Computed values

vacant Ge site near the interface between a pseudomorphic Si0.5Ge0.5 layer and its Si(001) substrate, at a depth of 7.8 Å in the Si0.5Ge0.5 from interface 1, with 2 Ge + 2 Si as nearest neighbors by TASK (remark: one site in one model; a nearby site is lower; a lower state of another sort isn't counted; the same calculation in HSE06 missed its lab check) → effective correlation energy U (negative for negative-U behavior), charge state -1 0.07 eV